DFT results

DD-PBE0 on HSE06 geometries run on 4H-SiC (P63mc), vacancy of C next to a vacancy of C, 4H polytype, charge +1, spin 1/2, on the hexagonal site of C and the quasi-cubic site of C, about Cs symmetry, nucleus: C with 4 Si at 1.87 to 2.03 Å, 3.43 Å from the atom with the most spin, mean of 2 alike finished: isotropic ¹³C hyperfine coupling a = 32.6 MHz, axial ¹³C hyperfine coupling b (A∥ = a + 2b) = 4.50 MHz, net spin on the atom (in its Voronoi cell) = 0.046 electrons